## the reactant complex of the gas-phase reaction HfCp2Cl2 + C6H5OH → Hf(OC6H5)CpCl2 + CpH, singlet; second reactant: a molecular model of a phenolic hydroxyl; surface modeled: an oxidised carbon mask, or a resist
r2SCAN-D4//ωB97X-D3(BJ) results
remark: not checked against measurements
enthalpy minus the summed enthalpies of the isolated reactants, all at 298 K: -32.3 kJ/mol

## reactant complex for WCl5 + Si(OH)(NH2)3 → W(OSi(NH2)3)Cl4 + HCl in the gas phase, doublet; second reactant: a molecular model of a silanol on nitride; surface modeled: silicon nitride
PBE0-D3(BJ)//ωB97X-D3(BJ) results
remark: not checked against measurements; strong spin-orbit coupling is left out
enthalpy minus the summed enthalpies of the isolated reactants, all at 298 K: -129.3 kJ/mol

## entrance-channel complex of the gas-phase SiH2Cl2 + (CH3)2NNH2 → SiHCl2NHN(CH3)2 + H2 protolysis, singlet
ωB97M-V//ωB97X-D3(BJ) results
remark: not checked against measurements
enthalpy minus the summed enthalpies of the isolated reactants, all at 298 K: -35.8 kJ/mol

## the reactant complex of the gas-phase reaction Hf(N(CH3)2)4 + SiH3NHSiH3 → Hf(N(SiH3)2)(N(CH3)2)3 + HN(CH3)2, singlet; second reactant: a molecular model of an imide bridge; surface modeled: silicon nitride
PBE0-D3(BJ)//ωB97X-D3(BJ) results
remark: not checked against measurements
enthalpy minus the summed enthalpies of the isolated reactants, all at 298 K: -40.9 kJ/mol

## the reactant complex of the gas-phase addition MoO2I2 + CH3OH → MoO(CH3O)(OH)I2, singlet
ωB97M-V//ωB97X-D3(BJ) results
remark: not checked against measurements
enthalpy minus the summed enthalpies of the isolated reactants, all at 298 K: -45.8 kJ/mol

## reactant complex of the gas-phase abstraction CuCl + SiH3 → Cu + SiH3Cl, doublet
r2SCAN-D4//ωB97X-D3(BJ) results
remark: not checked against measurements
enthalpy minus the summed enthalpies of the isolated reactants, all at 298 K: -151.1 kJ/mol

## reactant complex of the gas-phase reaction Zr(N(CH3)2)4 + Si(OH)(NH2)3 → Zr(OSi(NH2)3)(N(CH3)2)3 + HN(CH3)2, singlet; second reactant: a molecular model of a silanol on nitride; surface modeled: silicon nitride
r2SCAN-D4//ωB97X-D3(BJ) results
remark: not checked against measurements
enthalpy minus the summed enthalpies of the isolated reactants, all at 298 K: -63.7 kJ/mol

## pre-reaction complex of the gas-phase oxidative addition Mo(C6H6)(CO)2 + NH3 → MoH(C6H6)(NH2)(CO)2, singlet
ωB97M-V//ωB97X-D3(BJ) results
remark: not checked against measurements
enthalpy minus the summed enthalpies of the isolated reactants, all at 298 K: -116.7 kJ/mol

## reactant complex of the gas-phase abstraction Rh(acac)3 + OH → Rh(CH3C(O)CHC(CH2)O)(acac)2 + H2O, doublet; acac: acetylacetonate
ωB97M-V//ωB97X-D3(BJ) results
remark: not checked against measurements
enthalpy minus the summed enthalpies of the isolated reactants, all at 298 K: -40.4 kJ/mol

## the reactant complex of the gas-phase protolysis RhCl3 + N2H4 → Rh(NH2NH)Cl2 + HCl, singlet
r2SCAN-D4//ωB97X-D3(BJ) results
remark: not checked against measurements; a ground state's spin is unsure
enthalpy minus the summed enthalpies of the isolated reactants, all at 298 K: -193.9 kJ/mol

## Pt(CH2CHCH2)(CH3)···Al(CH2CHCH2)(CH3)2 product complex formed by gas-phase ligand exchange between Pt(CH2CHCH2)2 and Al(CH3)3, singlet
PW6B95-D3(BJ)//ωB97X-D3(BJ) results
remark: not checked against measurements
enthalpy minus the summed enthalpies of the isolated reactants, all at 298 K: -58.5 kJ/mol

## the reactant complex of the gas-phase ligand exchange Ir(MeCp)(chd) + AlH3 → IrH(chd) + AlH2(MeCp), singlet; chd: 1,3-cyclohexadiene
r2SCAN-D4//ωB97X-D3(BJ) results
remark: not checked against measurements
enthalpy minus the summed enthalpies of the isolated reactants, all at 298 K: -57.9 kJ/mol